Calculated properties

With r2SCAN meta-GGA, we obtain for Cu2InAlO4 (P2/m) (-0.5% biaxial strain in the (100) plane) a hole effective mass (harmonic mean over directions) of 1.173 mₑ, an energy relative to the unstrained structure of 0.505 meV per atom and an average in-plane stress (tensile positive) of -1.135 GPa.